DFT results

orthorhombic Rb3Li3Zn2CdS6 (space group F222, no. 22)
functional: SOGGA11
remark: doubtful: it includes the strain energy of another functional's geometry
energy relative to the composition-weighted average of RbLiCdS2 and RbLiZnS2 in their I-4m2 forms: -2.202 meV per atom

rhombohedral Al6As5Sb (space group R3, no. 146), Sn on the Sb site (SnSb), 1 in 4
functional: r2SCAN
lattice parameter a: 7.036 Å
c-axis length: 20.09 Å
average distance from the dopant site to its 4 nearest neighbors: 2.607 Å
change in average atomic volume: 0.177 %

rhombohedral AuSnSb (space group R3, no. 146)
functional: MACE-MPA-0 (machine-learned potential)
elastic constant C44: 19.13 GPa
Poisson's ratio ν_H in the Hill approximation: 0.389
polycrystalline longitudinal elastic wave velocity v_l: 2.677 km s⁻¹
transverse wave speed c_T in a polycrystalline solid: 1.139 km s⁻¹
θ_D from elastic constants: 129.0 K

(110) cubic MnFeAs surface (space group F-43m, no. 216), 9.6 Å film
functional: PBEsol+DMFT
largest screened d-shell local moment in the paramagnetic phase: 3.336 μB
largest equal-time local magnetic moment of any d shell: 3.541 μB

Y2PdAuAl4 (space group Amm2), (010) surface, 10.9 Å film
functional: r²SCAN+rVV10
WF: 4.11 eV

orthorhombic InAl4P2As3 (space group Imm2, no. 44)
functional: TASK
orientationally averaged effective hole mass (harmonic average): 0.358 m_e

In2Al4P5Sb (space group P3m1), neutral In interstitial, 36-atom cell, from the pure elements
functional: PET-OMat-S (machine-learned potential)
E_form: 2.79 eV

trigonal Sn3Si5Ge8 (space group P3m1, no. 156), B on the Si site (BSi) (site 1 of 5), 1 in 15
functional: r²SCAN+SOC
substitution energy: 1.18 eV

ZnBiO3 (space group P-1), neutral Zn vacancy (site 3 of 4), 40-atom cell
functional: HSE06
calculated largest gap near E_F: 1.440 eV
calculated energy gap between occupied and unoccupied states: 0.000 eV

trigonal Li2TeCl6 (space group P-31m, no. 162)
functional: rVV10
ΔE_f: -1.35 eV atom⁻¹

(100) tetragonal MgIrGe surface (space group P4/nmm, no. 129), 6.1 Å film
functional: PBEsol
mean density of states in a window of roughly ±0.2 eV centred on E_F: 0.542 states/eV per atom

(10-11) hexagonal Mg4Zn3 surface (space group P6_3/m, no. 176), 7.7 Å film
functional: r2SCAN
E_surf: 0.84 J m⁻²

cubic TaNb3C4 (space group Pm-3m, no. 221)
functional: LDA
mean density of states in a window of roughly ±0.4 eV centred on E_F: 0.348 states/eV per atom

monoclinic V5S8 (space group C2/m, no. 12), Lu on the vanadium site (Lu_V) (site 3 of 3), 1 in 10
functional: r2SCAN
substitution energy: -2.14 eV

monoclinic Ba8RhPtAg2 (space group P2/m, no. 10), neutral Ag vacancy defect (VAg), 24-atom cell
functional: r2SCAN
mean density of states in a window of roughly ±0.4 eV centred on E_F: 0.677 states/eV per atom

monoclinic Mg2Zn2S3Te (space group Cm, no. 8)
functional: r²SCAN-L
remark: doubtful
orientationally averaged effective hole mass (harmonic average): 0.502 m_e